Q: What does rev-vdW-DF2 give for the conversion of adsorbed CH2CHCH(CH2)O and adsorbed oxygen into adsorbed CH2CH(O)CHCH and adsorbed OH on Mo(110) (remark: not checked against measurements)?
A: The reaction energy at infinite separation of the adsorbed species is 0.49 eV.

Task: estimate the PBEsol ΔSCF on r2SCAN+rVV10 geometries result for a surface Ga atom (bonded to 4 O, and to Cl of the adsorbate; 2.1 Å below the adsorbate-free surface's top heavy atom) beside intact adsorbed HfCl4 on pristine am-InGaZnO4 surface (at a coverage of 0.86/nm²) (remark: its lab check passed, but had no case like this; one small patch, and a learned potential made the glass; its calibration, in a metal, may not carry over).
Answer: binding energy Eb of the gallium 2p3/2 level with respect to the vacuum level of the surface without adsorbates (calibrated to one measured line) 1123.31 eV

Task: estimate the DD-RSH-CAM result for a substitutional Y impurity at the Ca site (Y_Ca) in cubic CaF2 (remark: a lower state may be missing; a further charge may be stable; this method missed its lab check).
Answer: maximum stable charge state 1 e and lowest stable charge state -1 e

Task: estimate the B2GP-PLYP-D3(BJ)//ωB97X-D3(BJ) result for gaseous Rh(MeCp)2⁻ (triplet, anion of: bis(methylcyclopentadienyl)rhodium) (remark: a ground state's spin is unsure).
Answer: singlet–triplet electronic energy gap (ES − ET) -0.25 eV

Task: estimate the r2SCAN+rVV10//rev-vdW-DF2 result for the reaction Cu(acac)2* → Cu(acac)* + acac* on Al-terminated θ-CuAl2(001) precovered with 2.7 C2H5 per nm² (1.83 nm² cell, acac: acetylacetonate) (remark: the same calculation in rev-vdW-DF2 missed its lab check on clean surfaces' barriers; the surface itself rearranges; a bond is so stretched that an adsorbate may be little more than its pieces; it may split as it lands; the saddle has no imaginary mode on a rigid slab).
Answer: ETS − EIS, with the adsorbed reactant as initial state 0.50 eV

Task: estimate the r2SCAN with semicore states result for an O atom (bonded to 2 In and 2 Ga at 1.90 to 2.19 Å) in amorphous In-Ga oxide (In:Ga = 3:1) (defect-free, quenched sample 1) (remark: such values missed their lab check; a learned potential made the glass).
Answer: C_Q(¹⁷O) 2.34 MHz

Q: What does scalar-relativistic CCSD(T) give for a pair of neutral Pd and Ba atoms in vacuum (most stable electronic state found, E = 0 for the dissociated atoms) (remark: not checked against measurements)?
A: The interatomic potential at 0.6 Å is 1956.1 eV, the interatomic potential at 0.7 Å is 1136.4 eV, the interatomic potential at 0.9 Å is 443.5 eV, the interatomic potential at 1 Å is 275.8 eV, the interatomic potential at 1.1 Å is 171.3 eV and the interatomic potential at 1.2 Å is 106.9 eV.

Task: estimate the DFT (r2SCAN) result for a Ga atom (bonded to 5 O; 2.77 Å from the defect) at interstitial H (charge +1; as a hydroxyl; nearest metals Ga at 2.3 Å, Ga at 2.4 Å, Ga at 2.4 Å, Ga at 2.8 Å and Ga at 3.0 Å) in amorphous Ga2O3 (remark: not checked against measurements; a learned potential made the glass; without the cell's charged background, about 0.2 eV higher per unit of positive charge; with the core hole its sign may differ).
Answer: Ga 1s BE shift (initial state only) vs. mean Ga BE of the defect-free film -0.12 eV and initial-state gallium 1s core-electron binding energy minus that of the same atom without the defect 0.16 eV

Task: estimate the HSE06 on r2SCAN geometries result for an In atom (bonded to 5 O and 1 H; to 6 O without the defect; 2.30 Å from the defect) at an O vacancy holding two H (charge +2; as one H on metal and a hydroxyl; the missing O was bonded to 3 In and 1 Ga; nearest metals Ga at 1.8 Å, In at 2.3 Å, In at 2.5 Å, In at 2.5 Å and Ga at 3.6 Å) in amorphous In-Ga-Zn oxide (In:Ga:Zn = 2:1:2) (remark: such values missed their lab check, which had only other elements; a learned potential made the glass).
Answer: indium-115 quadrupolar coupling C_Q 107 MHz

Task: estimate the transition-state theory on optB88-vdW//r2SCAN+rVV10 result for the reaction Ru(C6H6)(chd·H)* + H2 → RuH(C6H6)* + chd·H2 on amorphous SiO2 with 4.1 OH per nm², carrying the product of O-H* + Ru(C6H6)(chd) → O-Ru(C6H6)(chd·H)* (A = 1.45 nm², P = 10 Pa) (remark: not checked against measurements; a lower path may exist; one patch of a glass that a learned potential made; the precursor's own reaction is doubtful; the reference surface relaxed to a lower form; the slab has a lower form).
Answer: lg(r_net / s⁻¹) per site, competing pathways excluded, T = 150 °C -8.8, lg(r_net / s⁻¹) per site, competing pathways excluded, T = 250 °C -6.3, lg(r_net / s⁻¹) per site, competing pathways excluded, T = 350 °C -4.5 and lg(r_net / s⁻¹) per site, competing pathways excluded, T = 450 °C -3.2

Q: What does ωB97M-V//r2SCAN+rVV10 give for SiH3(NiPr2) on Si(100)-(2×1) bearing a NH2–H pair on every dimer in the same-side (non-alternating) arrangement along the row (not dissociated, surface concentration 0.85E14 cm-2) (remark: not checked against measurements)?
A: The E_ads (negative for stable adsorption) is -0.61 eV.

Q: What does PBEsol ΔSCF on r2SCAN+rVV10 geometries give for a surface Si atom (bonded to 3 Co and 2 Si, and to O of the adsorbate; level with the adsorbate-free surface's top heavy atom) beside reacted acetic acid (split into C2H3O (on Co and Si) and OH (on Si)) on bare CoSi2(111), ending in a Si-Co-Si trilayer (coverage 0.91 per nm²) (remark: its lab check passed, but had no case like this; other products may be lower)?
A: The Si 2p3/2 core-level binding energy relative to EF (calibrated against one experimental peak) is 99.82 eV and the Si 2p3/2 core-level shift with respect to the substrate line is 0.24 eV.

Task: estimate the PBE0-D3(BJ)//ωB97X-D3(BJ) result for the gas-phase reaction Al(CH3CH(CH3)O)(CH3)2 + Si(NH2)4 → Al(NHSi(NH2)3)(CH3CH(CH3)O)(CH3) + CH4 (second reactant: a molecular model of an amino group; surface modeled: silicon nitride) (remark: not checked against measurements; the new group bends back onto the metal, which a surface may not allow).
Answer: enthalpy change of the reaction at 298 K -159.0 kJ mol⁻¹

Task: estimate the BEEF-vdW on rescaled rev-vdW-DF2 geometries result for Al in place of one Ti atom 2.2 Å below the TiN(100) surface (remark: the same calculation in rev-vdW-DF2 missed its lab check on pure metals).
Answer: substitutional formation energy E_form (Al supplied by solid aluminum, Ti removed to solid titanium) 1.63 eV and segregation energy relative to the equivalent site 4.2 Å below the surface (negative if this site is favored) 0.09 eV

Task: estimate the DFT (r2SCAN) result for Ir in Fm-3m (in uniaxial strain normal to (111), lateral lattice held) (remark: past the first instability in r2SCAN).
Answer: minimum eigenvalue of the acoustic tensor at 9% tensile strain 99.6 GPa and minimum eigenvalue of the acoustic tensor at 15% tensile strain 29.6 GPa

Q: What does DFT (PBEsol) give for wurtzite GaN with Zn on 4.17% of the cation sites and Si on 4.17% of the cation sites (stress-free, one quasi-random Ga44Zn2Si2N48 cell, uniform polarization reversal through the layered hexagonal structure) (remark: the same calculation in r2SCAN+rVV10 missed its lab check; real films switch at far lower fields)?
A: The intrinsic coercive field from the maximum slope of the switching path, forward is 39.8 MV/cm and the ideal coercive field from the steepest point of the switching energy profile, backward is 40.3 MV/cm.

Q: What does PW6B95-D3(BJ)//ωB97X-D3(BJ) give for the gas-phase reaction MoOF4 + cyclo[OSiH2OSiH2] → MoO(OSiH2OSiH2F)F3 (second reactant: a molecular model of a siloxane ring of two Si; surface modeled: silica) (remark: not checked against measurements; the new group bends back onto the metal, which a surface may not allow)?
A: The enthalpy change of the reaction at 298 K is -184.2 kJ mol⁻¹.

Task: estimate the RPBE ΔSCF on r2SCAN+rVV10 geometries result for a C atom (bonded to 3 H and N; one of 6 alike) of gaseous tris(dimethylamido)bismuth (Bi(NMe2)3) (isolated molecule) (remark: its lab check passed, but lacked some of these elements).
Answer: C 1s core ionization energy (vacuum-level reference, calibrated using one measured peak) 290.69 eV and C 1s core-level shift with respect to C bound to 4 H atoms in gaseous CH4 -0.16 eV

Task: estimate the r2SCAN-D4/SMD//B3LYP-D4 with 12 explicit outer waters result for [ZrCl(OH)(H2O)6]²⁺ = [ZrCl(OH)2(H2O)3]⁺ + 2 H2O + H⁺ (aqueous) (remark: the same calculation in ωB97M-V/SMD missed its lab check; the method's mean absolute error on like measurements is 2.6 log units).
Answer: acid dissociation constant (pKa) at 25 °C -1.7

Task: estimate the ωB97X-D3(BJ) result for the homogeneous gas-phase protolytic reaction between Al(C2H5)3 and CH3OH producing Al(C2H5)2(CH3O) and C2H6.
Answer: distance between the Al and C atoms of the reacting bond in the first reactant 1.96 angstrom, Mayer's bond order for the reacting aluminum-carbon bond in the first-listed reactant 1.03, net charge on the Al atom in reactant 1 by Hirshfeld partitioning 0.57 e, H–O bond length (reacting bond, second reactant) 0.96 angstrom and MBO of the reacting H–O bond in reactant 2 0.98

Q: What does ωB97M-V//ωB97X-D3(BJ) give for gaseous GaMe(OMe)2 (name: dimethoxo(methyl)gallium)?
A: The ΔE_relax (cation, neutral geometry → rearranged cation geometry) is -1.22 eV.

Task: estimate the PBEsol on rescaled r2SCAN geometries result for a free-standing 0.69 nm thick (100) film of ZrN in Fm-3m (3 atomic layers, 300 K, current along [011]) (remark: not checked against measurements).
Answer: width-normalized ballistic conductance 8.89 G₀/nm, ballistic Landauer conductance per cross-sectional area G/A 1.01 ×10¹⁵ S/m², ballistic conductance per unit area normalised by its bulk value 0.882 and conductivity relative to bulk at the same constant relaxation time 0.784

Task: estimate the r2SCAN ΔSCF result for a Zn atom (neighbours O at 1.93, 1.99, 2.09 and 2.11 Å; nearest metal In at 3.00 Å) in amorphous In-Ga-Zn oxide (In:Ga:Zn = 3:1:2) (defect-free, quenched sample 7) (remark: not checked against measurements; a learned potential made the glass).
Answer: ΔEB(Zn 2p) with respect to the pristine-film Zn average -0.02 eV

Q: What does rev-vdW-DF2 give for the elementary step AlH(CH3)2Cl* + Rh(PF3)2* → Al(CH3)2Cl* + RhH(PF3)2* on Al/Rh-terminated RhAl(110) (remark: this method missed its lab check; a bond is so stretched that an adsorbate may be little more than its pieces; the barrier may be far too high, as the path may not begin at the reactant's lowest pose; only an estimate, as no saddle converged)?
A: The E_act vs. separately adsorbed reactants is 1.42 eV.